Crystal  Symmetry  experiment  Functional  Result
FeNaO₂  P6₃/mmc, hexagonal  FeNaO2 (phase not stated): density 4.05 g/cm³  r2SCAN+U  density ρ 4.32 g/cm³; decomposition energy ΔEd (compound minus competing phases) 8 meV per atom
PtK₂O₂  Immm, orthorhombic  -  r2SCAN+rVV10  density ρ 6.02 g/cm³; decomposition energy ΔEd (compound minus competing phases) 16 meV per atom; cohesive energy Ec 3.96 eV/atom
Ti2Cu3  P4/nmm  -  PBE  density ρ 6.84 g/cm³; decomposition energy ΔEd (compound minus competing phases) 1 meV per atom; cohesive energy Ec 4.36 eV/atom; density of states at the Fermi level 0.37 per eV per atom
VIrO₄  P2₁, monoclinic  -  r2SCAN  density ρ 8.37 g/cm³; cohesive energy Ec 5.65 eV/atom; density of states at the Fermi level 0.06 per eV per atom
MnNiAc₂O₆  I4/m, tetragonal  -  r2SCAN+U  density ρ 9.07 g/cm³; decomposition energy ΔEd (compound minus competing phases) -48 meV per atom
SnPt₂Lu  P6₃/mmc, hexagonal  -  PBE  density ρ 14.17 g/cm³; decomposition energy ΔEd (compound minus competing phases) -18 meV per atom; cohesive energy Ec 5.57 eV/atom; density of states at the Fermi level 0.43 per eV per atom
Sn₂CoMn₂  Ibam, orthorhombic  -  r2SCAN  density ρ 7.27 g/cm³; cohesive energy Ec 3.53 eV/atom; density of states at the Fermi level 0.366 per eV per atom
MnZnF₅  C2/c, monoclinic  -  r2SCAN+U+rVV10  density ρ 4.06 g/cm³; decomposition energy ΔEd (compound minus competing phases) 83 meV per atom
Zn₅Ni₃Co₂  P4/mmm, tetragonal  -  r2SCAN  density ρ 8.74 g/cm³; decomposition energy ΔEd (compound minus competing phases) 35 meV per atom
VCrO₄  Cc, monoclinic  -  r2SCAN+U  density ρ 4.61 g/cm³; decomposition energy ΔEd (compound minus competing phases) 41 meV per atom
Nb7Co6  R-3m  -  PBE  density ρ 8.94 g/cm³; decomposition energy ΔEd (compound minus competing phases) -13 meV per atom; cohesive energy Ec 6.28 eV/atom; density of states at the Fermi level 1.07 per eV per atom
SnCuPd₂  P4/mmm, tetragonal  SnCuPd2 (cabriite, Pmmm): density 11.1 g/cm³  r2SCAN  density ρ 10.68 g/cm³; decomposition energy ΔEd (compound minus competing phases) 44 meV per atom; cohesive energy Ec 4.19 eV/atom; density of states at the Fermi level 0.36 per eV per atom
Ni₃Ti₃Si₂B  P6̄2m, hexagonal  -  r2SCAN  density ρ 5.90 g/cm³; decomposition energy ΔEd (compound minus competing phases) 126 meV per atom; cohesive energy Ec 5.55 eV/atom; density of states at the Fermi level 0.35 per eV per atom
BaMg2Si2  I4/mmm  -  r2SCAN  density ρ 3.38 g/cm³; decomposition energy ΔEd (compound minus competing phases) -10 meV per atom; cohesive energy Ec 3.36 eV/atom; density of states at the Fermi level 0.15 per eV per atom
Al₂LuLaO₆  R3, rhombohedral  -  r2SCAN  density ρ 7.32 g/cm³; decomposition energy ΔEd (compound minus competing phases) 58 meV per atom; cohesive energy Ec 6.81 eV/atom
SnAl₂Te₄  P4/nbm, tetragonal  -  r2SCAN+rVV10  density ρ 5.19 g/cm³; decomposition energy ΔEd (compound minus competing phases) 34 meV per atom; cohesive energy Ec 3.42 eV/atom
InBe₂F₇  C2/m, monoclinic  -  r2SCAN  density ρ 2.70 g/cm³; decomposition energy ΔEd (compound minus competing phases) 43 meV per atom; cohesive energy Ec 4.80 eV/atom
Sr₃Tc₂O₉H₄  C2, monoclinic  -  r2SCAN+rVV10  density ρ 5.25 g/cm³; decomposition energy ΔEd (compound minus competing phases) 77 meV per atom; cohesive energy Ec 5.06 eV/atom
WNbC  P4/nmm, tetragonal  -  r2SCAN  density ρ 12.20 g/cm³; decomposition energy ΔEd (compound minus competing phases) 58 meV per atom; cohesive energy Ec 7.73 eV/atom; density of states at the Fermi level 0.45 per eV per atom
Ag₃RbTe₂  C2/m, monoclinic  -  r2SCAN+rVV10  density ρ 6.55 g/cm³; decomposition energy ΔEd (compound minus competing phases) -19 meV per atom; cohesive energy Ec 3.01 eV/atom
SnO₂  I4/m, tetragonal  SnO2 (P42/mnm): cohesive energy 1381.1 kJ/mol (enthalpy of atomisation at 298.15 K); SnO2 (phase not stated): density 6.95 g/cm³ (tetragonal)  r2SCAN+rVV10  density ρ 5.58 g/cm³; decomposition energy ΔEd (compound minus competing phases) 132 meV per atom; cohesive energy Ec 4.88 eV/atom
CsCu2VSe4  Ama2  -  PBEsol  density ρ 5.09 g/cm³
AgNaRb₂Te₂  Pccm, orthorhombic  -  PBE  density ρ 4.30 g/cm³; cohesive energy Ec 2.47 eV/atom
CrO₅As  Cc, monoclinic  -  r2SCAN+U  density ρ 3.45 g/cm³
ScCaGeSi  Pmmn, orthorhombic  -  PBE  density ρ 3.62 g/cm³; cohesive energy Ec 4.26 eV/atom; density of states at the Fermi level 0.43 per eV per atom
CsAs₂F₇  C2/m, monoclinic  -  r2SCAN  density ρ 3.74 g/cm³; decomposition energy ΔEd (compound minus competing phases) 20 meV per atom; cohesive energy Ec 3.71 eV/atom
MgF2·3H2O  C2/m  -  r2SCAN+D3  density ρ 1.89 g/cm³; decomposition energy ΔEd (compound minus competing phases) 34 meV per atom
CrLiS₂  R3̄m, rhombohedral  CrLiS2 (ordered NiAs type, P-3m1): density 3.26 g/cm³ (X-ray density, X-ray diffraction)  PBE  density ρ 3.24 g/cm³; cohesive energy Ec 3.97 eV/atom
TaTi₂O₆  C2/m, monoclinic  -  r2SCAN+U  density ρ 6.42 g/cm³; decomposition energy ΔEd (compound minus competing phases) 47 meV per atom
MnTcCl6  R-3  -  r2SCAN+U  density ρ 3.35 g/cm³; decomposition energy ΔEd (compound minus competing phases) 58 meV per atom
IrSi₃P₃  R3m, rhombohedral  -  r2SCAN  density ρ 5.18 g/cm³; decomposition energy ΔEd (compound minus competing phases) 109 meV per atom; cohesive energy Ec 4.89 eV/atom
ZnPtC₃N₃  C2/m, monoclinic  -  r2SCAN  density ρ 4.31 g/cm³; cohesive energy Ec 5.42 eV/atom